We ran r²SCAN on Ac2Fe2Ge2C (C2/m) and found that its Fe spin moment magnitude (with SOC) is 2.14 μB.
When BaCu5In2 (Immm, No. 71) is calculated with r²SCAN, the crystallographic density D_x is 7.33 g/cm³.
When C42H24N4 (P-1, No. 2) is calculated with r²SCAN+rVV10, the C–H nearest-neighbor distance is 1.08 angstrom, the C–N nearest-neighbor distance is 1.16 angstrom and the nearest-neighbour spacing d(C–C) is 1.36 angstrom.
When Ti2NbAlC (P4/mmm, No. 123) is calculated with r²SCAN, the mean Bader effective charge Q_B of Ti is 1.25 e, the mean Bader effective charge Q_B of Nb is 0.55 e, the mean Bader effective charge Q_B of Al is -0.85 e and the mean Bader effective charge Q_B of C is -2.21 e.
We ran r²SCAN on Rh3Pt4 (Immm, No. 71) and found that its average volume of rhodium atoms by Bader partitioning is 13.5 Å^3 and its average volume of platinum atoms by Bader partitioning is 15.6 Å^3.
We ran r²SCAN on TaVSn (I4mm, No. 107) and found that its mean imaginary dielectric constant ε₂ due to interband transitions at wavelengths of 800 to 2500 nm is 30.
When Hg4SiS6 (Cc, No. 9) is calculated with r²SCAN, the electron effective mass along [10−1] is 0.13 m_e, the electron effective mass along [101] is 0.16 m_e and the electron effective mass along b is 0.16 m_e.
When Mg2Pt4Ga3 (Cmce, No. 64) is calculated with r²SCAN, the Pt–Ga nearest-neighbor distance is 2.46 angstrom and the Mg–Pt nearest-neighbor distance is 2.87 angstrom.
When Ti2NiSb (P21/m) is calculated with r²SCAN, the bulk modulus B_0 is 129 GPa.
When Sc2I2Br (C2/m, No. 12) is calculated with r²SCAN+rVV10 shifted to the HSE06 gap, the n_∞ is 2.72, the ε_inf is 7.38, the index of refraction n for 589 nm light is 2.04, the long-wavelength birefringence is 0.185, the birefringence at 589 nm is 0.534 and the photon energy at which the direct absorption coefficient reaches 1 μm⁻¹ is 1.24 eV.
When Li2FeV(P2O7)2 (P1, No. 1) is calculated with r²SCAN+U, the average electron effective mass is 48.00 m_e.
When Sr3NiSn3 (C2/m) is calculated with r²SCAN, the Ni–Sn nearest-neighbor distance is 2.66 angstrom, the nearest-neighbour spacing d(Sn–Sn) is 2.95 angstrom and the Sr–Sn nearest-neighbor distance is 3.29 angstrom.